formula, space group, system, functional, result
TaNbMoP3, P3m1, under +1% of biaxial strain in the (0001) plane, DFT-PBEsol, a-axis lattice constant 3.294 Å; unit-cell parameter c 9.727 Å
Ga2AlN3, I-4m2, "Sn substituting for Al, 1 in 5", DFT-PBEsol, a-axis lattice constant 3.193 Å; unit-cell parameter c 13.49 Å; average distance from the dopant site to its 4 nearest neighbors 2.097 Å; ΔV_atom/V_atom 3.564 %